Simulation summary

Ba₂BiIrO₆ in No. 12; DFT-r2SCAN (remark: the magnetic order is undecided); net spin moment 0.00 Bohr magnetons per atom
Si5As6H2 in I-43m; DFT-r2SCAN; ε(0) 9.5
TiSe5 in Fmm2, (010) surface; r2SCAN+D4 (remark: perhaps lowered by a distortion); surface energy γ 0.35 J m⁻²
SrHoNiH5 in Pbcm; DFT-r2SCAN; density ρ 5.96 g/cm3; signed distance to the hull of all other phases (positive above) 30 meV per atom
FeAl₃ in No. 136; DFT-r2SCAN; shear modulus of elasticity 82 GPa; tensile modulus 201 GPa [experimental value: FeAl3 (C2/m): Young's modulus 130 GPa]
MgCdZnAs₂ in No. 11; Boltzmann equation in r2SCAN+rVV10; coherence fraction κC/(κP + κC) at room temperature in vdW-corrected r2SCAN 27 %; ratio of κL in the most conductive direction to that in the least conductive at room temperature (Boltzmann transport, r²SCAN) 1.62; κ_lat along the lowest-conductivity axis (T = 300 K, BTE, r²SCAN) 0.94 W m-1 K-1; r2SCAN+vdW average phonon linewidth-to-frequency ratio at room temperature 7.7 %; orientation-averaged phonon thermal conductivity at room temperature from r²SCAN Boltzmann transport calculations 1.17 W m-1 K-1
HfZr₂As₂Te₂ in No. 166; DFT-r2SCAN; atomic volume 24.9 Å3/atom
Sb₄O₅F₂ in No. 14; r2SCAN+D4; atomic volume 18.0 Å3/atom
ordered Mg₀.₈Cd₀.₂S in No. 166; r2SCAN, Reuss's bound at 300 K; BR (300 K, r2SCAN) 75.4 GPa
Cu₂Pd₃O₈ in No. 12; r2SCAN+U; maximum local moment m_max 0.69 μ_B; magnetic polarization J 0.00 T; FM stabilisation energy against the most favourable competing order -37 meV per magnetic atom
Lu₂Mo₄O₁₅ in No. 14; DFT-HSE06; calculated E_gap 4.93 eV
Dy₆MgSc₂HfS₁₄ in No. 6; r2SCAN+rVV10; rms Fermi velocity 5.94 10⁵ m/s; ħω_p (minimum over directions) 0.38 eV; resistivity–mean free path product 84.4 10⁻¹⁶ Ω m²; ρλ along the best axis 29.6 10⁻¹⁶ Ω m²; maximum plasma energy ħω_p 3.16 eV; ratio of the highest to the intermediate plasma energy ħω_p 5.2
Zr3N2 in Immm; r2SCAN, for the best-conducting or the mean polarisation (remark: above a zero of ε1 at 1.39 eV that is too damped to count); Epl of the lowest plasmon mode (best-conducting or average polarization) 14.76 eV
WO₂ in No. 225; r2SCAN+U; density ρ 11.78 g/cm3; signed distance to the hull of all other phases (positive above) -51 meV per atom [experimental value: WO2 (P21/c): density 11.05 g/cm³]
Si₁₇C₁₈ in No. 8; r2SCAN, of the electrons alone, at long wavelengths; birefringence magnitude 0.032
GaSbTe in No. 62, temperature: 300; DFT-r2SCAN; c-axis phonon thermal conductivity κph at room temperature (Boltzmann transport equation, r²SCAN meta-GGA) 2.07 W m-1 K-1